crystal; symmetry; system; theory; remark; result
H:Si(001)-2×1; -; "band of the twist of SiH2 bonded to two Si (2 modes per cell) at the reacting site before the step H* + H* → H2(g) (with both atoms from the first of two neighbouring top atoms that aren't dimerised (SiH-H and SiH-H); each site atom also has an outer H), cell area 2.4 nm²"; r2SCAN+rVV10; -; "harmonic band position averaged over modes with intensities as weights 606 1/cm; harmonic frequency of the deuterated isotopologue (D replacing H) 429 1/cm"
Ge(100)-(2×1), with one OH and one H on each dimer, and every OH on the same side of the row; -; band of the antisymmetric deformation of CH3 bonded to N (12 modes per cell) at the reacting site after the step O-H* + Hf(NMe2)4 → O-Hf(NMe2)3* + HNMe2, 1.3 nm² cell; GGA-PBEsol; the product may have lower forms; harmonic band position averaged over modes with intensities as weights 1416 1/cm
amorphous Al₂O₃ with a surface OH density of 7.2 nm⁻²; -; "band of the bend of OH bonded to Al (mixed with the Al-O stretch of OH bonded to Al; the higher in wavenumber of 2 such; 2 modes per cell), cell area 1.1 nm²"; r2SCAN+rVV10; "such values missed their lab check in r2SCAN+rVV10; one small patch, and a learned potential made the glass"; harmonic band position averaged over modes with intensities as weights 752 1/cm
β-Si₃N₄(0001) (NH₂: 6.0 nm⁻², NH: 6.0 nm⁻²); -; "band of the rock of CH3 bonded to C (mixed with the C-C stretch of CH2 bonded to C and Si; skeletal bend at Si bonded to C, two Cl and N; the higher in wavenumber of 2 such; one mode per cell) at the reacting site after the step N-H* + Si(nPr)Cl3 → N-Si(nPr)Cl2* + HCl, cell area 1.5 nm²"; rev-vdW-DF2; "such values missed their lab check in r2SCAN+rVV10; the product may have lower forms"; vibrational frequency in the harmonic approximation 1061 1/cm
2H-molybdenum disulphide; P6₃/mmc; O substitutional on S paired with a H interstitial, 2H polytype, at the measured lattice, charge +1, C3v symmetry, local vibrational mode: the highest of 3, mainly a stretch of O-H; RPBE; -; vibrational frequency in the harmonic approximation 3548 1/cm
alpha-quartz silicon dioxide; P3₂21; Al substitutional on Si paired with a Mg substitutional on Si, charge -1, C1 symmetry, local vibrational mode: the only one, an asymmetric O-O-Si stretch, in a phonon gap; RPBE at r2SCAN's lattice; "its lab check passed, but had no case like this; may lie within the host's longitudinal optical band"; vibrational frequency in the harmonic approximation 867 1/cm
monoclinic HfO2; P21/c; Nb on Hf's site next to interstitial N, charge +4, C1 symmetry, local vibrational mode: the highest of 2; PBEsol at r2SCAN's lattice; its lab check passed, but had no case like this; vibrational frequency in the harmonic approximation 988 1/cm
gaseous GaF2Br⁻; -; doublet, anion of: bromodifluorogallium; ωB97X-D3(BJ); -; "harmonic frequency ω_1 (of 6 modes, lowest first) 116 1/cm; harmonic frequency ω_2 (of 6 modes, lowest first) 144 1/cm; harmonic frequency ω_3 (of 6 modes, lowest first) 200 1/cm; harmonic frequency ω_4 (of 6 modes, lowest first) 243 1/cm; harmonic frequency ω_5 (of 6 modes, lowest first) 564 1/cm; harmonic frequency ω_6 (of 6 modes, lowest first) 570 1/cm"
gaseous SbHCl2⁺; -; doublet, rearranged, cation of: dichlorohydridoantimony; ωB97X-D3(BJ); -; "harmonic frequency ω_1 (of 6 modes, lowest first) 51 1/cm; harmonic frequency ω_2 (of 6 modes, lowest first) 116 1/cm; harmonic frequency ω_3 (of 6 modes, lowest first) 211 1/cm; harmonic frequency ω_4 (of 6 modes, lowest first) 438 1/cm; harmonic frequency ω_5 (of 6 modes, lowest first) 537 1/cm; harmonic frequency ω_6 (of 6 modes, lowest first) 2905 1/cm"
4H-silicon carbide; P6₃mc; B substitutional on Si paired with a C interstitial, 4H polytype, charge 0, Cs symmetry, local vibrational mode: the 2nd highest of 5; r²SCAN; -; "vibrational frequency in the harmonic approximation 1044 1/cm; mode wavenumber in the harmonic approximation (defect B as B-10 rather than B-11) 1070 1/cm"
monoclinic ZrO2; P21/c; C on O's site next to C on O's site, charge +4, at a 3-fold site of O, C1 symmetry, local vibrational mode: the highest of 3, shared by the defect's C and C; PBEsol at r2SCAN's lattice; its lab check passed, but had no case like this; vibrational frequency in the harmonic approximation 1520 1/cm
hexagonal lanthana; P3̄m1; H interstitial paired with a H interstitial, charge +2, at a 4-fold site of O, C1 but nearly Cs symmetry, local vibrational mode: the 4th highest of 6, a bend or wag of H across its bond to O; r²SCAN; -; "vibrational frequency in the harmonic approximation 1172 1/cm; harmonic vibrational frequency of the doubly deuterated defect (both H → D) 834 1/cm"
HfZrO4; Pc; C on O's site, polar orthorhombic phase, Hf and Zr in alternate (001) planes, charge +2, at a 4-fold site of O, C1 symmetry, local vibrational mode: the highest of 2, mainly a stretch of O-C; PBEsol at r2SCAN's lattice; its lab check passed, but had no case like this; vibrational frequency in the harmonic approximation 869 1/cm
GaN(10-10), with one F on each top Ga and one H on each top N; -; band of the Ga-F stretch of F bonded to Ga (6 modes per cell), cell area 1.0 nm²; rev-vdW-DF2; -; harmonic band position averaged over modes with intensities as weights 631 1/cm
clean Si0.75Ge0.25(001)-2×1; -; band of the antisymmetric Ge-H stretch of GeH3 bonded to Si (one mode per cell) at the reacting site after the step GeH4(g) → GeH3* + H* (at the two atoms of one dimer (bare Si and bare Si)), cell area 2.4 nm²; r2SCAN+rVV10; the product may have lower forms; "vibrational frequency in the harmonic approximation 2145 1/cm; 0→1 transition wavenumber (Morse oscillator estimate) 2068 1/cm; harmonic frequency of the deuterated isotopologue (D replacing H) 1530 1/cm"
clean Ru(0001); -; "band of the torsion of CH3 bonded to N (mixed with the skeletal bend at N bonded to two C, Hf and Ru; rock of CH3 bonded to N; the higher in wavenumber of 2 such; one mode per cell) at the reacting site after the step Hf(NMe2)4 → Hf(NMe2)3* + NMe2*, cell area 1.0 nm²"; rev-vdW-DF2; "such values missed their lab check in r2SCAN+rVV10; the product may have lower forms"; vibrational frequency in the harmonic approximation 425 1/cm